At the r2SCAN molecular dynamics level, the recoil ejection of F from the surface of hydrogen-terminated Si₀.₅Ge₀.₅ (100)-(2×1) with singly capped dimer atoms, modified by adding 4.9 × 10¹⁴ cm⁻² of HF (individual trajectory of fluorine recoiling perpendicularly outward from the very top of the slab, initial kinetic energy 7.923 eV, 1 F–Si bond to the surface, 0 K, 1.22 nm² cell) shows a kinetic energy of the F along the normal (at 6.27 fs) of 6.07 eV, a kinetic energy of the F along the normal (at 13.78 fs) of 3.89 eV, a kinetic energy of the F along the normal (at 22.68 fs) of 2.42 eV, a kinetic energy of the F along the normal (at 33.18 fs) of 1.60 eV, a kinetic energy of the F along the normal (at 46.68 fs) of 1.12 eV and a kinetic energy of the F along the normal (at 63.18 fs) of 0.84 eV.
According to r2SCAN molecular dynamics, the recoil ejection of F from the surface of initially bare TiN(100), then modified (N replaced by 3 F: 1.4 per nm²) (individual trajectory of fluorine recoiling perpendicularly outward from the very top of the slab, initial kinetic energy 6.491 eV, 1 F–Ti bond to the surface, 0 K, 0.71 nm² cell) (remark: the fragment may still share charge with the slab where its flight was stopped) has a kinetic energy of the F along the normal (at 6.87 fs) of 5.27 eV, a kinetic energy of the F along the normal (at 14.75 fs) of 3.83 eV, a kinetic energy of the F along the normal (at 22.35 fs) of 2.96 eV, a kinetic energy of the F along the normal (at 32.77 fs) of 2.28 eV and a kinetic energy of the F along the normal (at 44.36 fs) of 1.96 eV.
At the r2SCAN molecular dynamics level, the recoil ejection of F from the surface of rearranged form of fluorinated β-Ga2O3(010), with terminal F and bridging F (individual trajectory of fluorine recoiling perpendicularly outward from the very top of the slab, initial kinetic energy 5.731 eV, 1 F–Ga bond to the surface, 0 K, 1.37 nm² cell) shows a kinetic energy of the F along the normal (at 7.49 fs) of 3.97 eV, a kinetic energy of the F along the normal (at 17.21 fs) of 2.03 eV, a kinetic energy of the F along the normal (at 31 fs) of 1.02 eV, a kinetic energy of the F along the normal (at 48.72 fs) of 0.57 eV and a kinetic energy of the F along the normal (at 69.72 fs) of 0.39 eV.
At the r2SCAN molecular dynamics level, the recoil ejection of F from the surface of α-quartz SiO2(0001) with 9.7 F per nm² (individual trajectory of fluorine recoiling perpendicularly outward from the very top of the slab, initial kinetic energy 8.681 eV, 1 F–Si bond to the surface, 0 K, 1.44 nm² cell) shows a kinetic energy of the F along the normal (at 5.97 fs) of 6.77 eV, a kinetic energy of the F along the normal (at 13.07 fs) of 4.28 eV, a kinetic energy of the F along the normal (at 22.09 fs) of 2.43 eV, a kinetic energy of the F along the normal (at 33.62 fs) of 1.46 eV, a kinetic energy of the F along the normal (at 47.55 fs) of 1.02 eV and a kinetic energy of the F along the normal (at 63.38 fs) of 0.80 eV.